Computed values

At the r²SCAN level, Sc3NbN4 (Cmmm) shows a V/N of 11.1 Å³/atom. At the r2SCAN+U+rVV10 level, MnK2Br4Cl2 (No. 12) shows a V/N of 27.6 Å³/atom.